[DFT (r2SCAN)] YRuIrGa2 (I-4m2), 193Ir Mössbauer spectrum: Ir Mössbauer isomer shift with respect to iridium metal = -0.14 mm/s
[r²SCAN shifted to the HSE06 gap] Ba2Ag(BO3)2 (C2/m): index of refraction along b at a wavelength of 589 nm = 5.67, n (λ = 589 nm, E at 5° to a) = 1.80, n (λ = 589 nm, E nearly ⊥ ab) = 2.00
[DFT (r2SCAN)] Ca2MgAg3Sn4 (P-4m2): color coordinate L* = 75, a* = 5, colour coordinate b* = -3, CIELAB chroma C* = 6
[r²SCAN+rVV10] K3NpSb2Se6 (C2/m, monoclinic): electron band mass = 0.70 mₑ
[DFT (r2SCAN)] intermetallic ScCuAl (P-62m, hexagonal): modulus of rigidity = 50.1 GPa, E-modulus = 130 GPa, Poisson ratio (ν) = 0.29, ρ_calc = 4.55 g cm⁻³, bulk modulus of elasticity = 104 GPa, universal anisotropy index (5G_V/GR + KV/KR − 6) = 5.6
[DFT (r2SCAN)] intermetallic LiYPt2Ga2 (P-3m1, trigonal): bulk resistivity times mean free path along the axis where the product is largest = 14.0 ×10⁻¹⁶ Ω m²
[DFT (r2SCAN)] strontium palladium silver nitride (Sr2PdAgN) (P4/mmm, tetragonal): avg. Im ε_inter for λ from 800 to 2500 nm = 13
[DFT (r2SCAN)] intermetallic Dy2Pd2Cd (P4/mbm, tetragonal): modulus of rigidity = 31.6 GPa, E-modulus = 85.0 GPa, Poisson ratio (ν) = 0.34, ρ_calc = 9.98 g cm⁻³, bulk modulus of elasticity = 90.4 GPa, universal anisotropy index (5G_V/GR + KV/KR − 6) = 0.25
[r²SCAN+rVV10] Sr2P7I (P213): band-gap shift per unit pressure = -27.3 meV/GPa, calculated ∂Eg/∂(ln V) = 0.93 eV, calculated change in the smallest direct energy gap per unit volumetric strain = 0.96 eV, bulk modulus of elasticity = 34.2 GPa
[r²SCAN+rVV10] La3N2I3 (Cmcm, orthorhombic): ΔEf = -1.75 eV/atom
[DFT (r2SCAN)] intermetallic TaW3Mo4 (Pmmm, orthorhombic): average volume per atom = 16.0 A^3/atom
[r²SCAN+U] Ba2CoIr3O12 (C2/m): bulk resistivity times mean free path along the axis where the product is largest = 56.0 ×10⁻¹⁶ Ω m², transport spin polarization = -17 %